| Crystal | Space group | System | Functional | Remark | Result | experiment |
|---|---|---|---|---|---|---|
| Ba2SnPbO6 | C2/m | - | PBEsol+D3(BJ) | - | mean atomic volume 14.9 Å³ per atom | - |
| ZrTa2Nb2 | C2/m | - | optB88-vdW | doubtful: it includes the strain energy of another functional's geometry | ΔEf 0.05 eV per atom | - |
| Y4AsBiSb2 | #65 | -3.6% (001) biaxial strain, out-of-plane dimension fixed | GGA-PBEsol | without LO-TO splitting | highest phonon wavenumber at q = 0 (without LO–TO splitting) 226 cm-1 | - |
| NaTaOCl4 | C2 | - | rVV10 | - | a-axis lattice constant 12.39 angstrom; unit-cell edge length b 3.881 angstrom; cell parameter along the c axis 6.870 angstrom; calculated density 3.805 g/cc; average nearest-neighbor distance 2.352 angstrom; conventional unit cell angle β 107.1 ° | - |
| MgCaPCl | #166 | - | HSE06+D3 | without LO-TO splitting | highest phonon wavenumber at q = 0 (without LO–TO splitting) 360 cm-1 | - |
| stannite-type CCdTS | - | [100] axis strained uniaxially by +1.2% | HSE | - | computed energy gap 1.17 eV | unstrained Cu2CdSnS4 (I-42m): band gap = 1.41 eV |
| Ga2Pd2Lu | #139 | - | WC | doubtful: it includes the strain energy of another functional's geometry | ΔEf -0.71 eV per atom | - |
| CdCu2ZnO4 | P-42m | - | MS-B86bl | - | maximum site-projected spin moment 0.641 Bohr magnetons | - |
| Mg2SiO4 | I-42d | - | PET-MAD-S 1.6 (machine-learned potential) | - | average lattice thermal conductivity at 300 K 7.921 W/m-K; κL (⊥ c, 300 K) 8.042 W/m-K; lattice thermal conductivity κL along c at 300 K 7.678 W/m-K; isotopically pure lattice thermal conductivity κ_pure at 300 K, averaged over x, y and z 7.989 W/m-K | Mg2SiO4 (forsterite, Pnma): thermal conductivity = 3.3 W/(m K) (ceramic), thermal conductivity = 3 W/(m K) (ceramic, 298 K), thermal conductivity = 3 W/(m K) (ceramic, approximate typical value) |
| AlNaAsH | #186 | [11-20] axis strained uniaxially by -2% | PET-OMAD-S (machine-learned potential) | - | E_strain 1.986 meV per atom; uniaxial tensile stress (negative in compression) -1.689 GPa | - |
| BeZnSe2 | #122 | [110], [001] shear strain component = +4.5% | r²SCAN | - | frequency of the lowest Γ-point optical mode (negative values denote imaginary frequencies) 90.34 cm-1; ⟨ε∞⟩ 6.012; n∞ (orientational average) 2.452 | - |
| Fe2Gd | #227 | - | PBEsol+SOC | not the ground state | total magnetic moment per atom 3.34 μB/atom | saturation moment per atom = 1.2 μB (C15 Laves (MgCu2 type)) |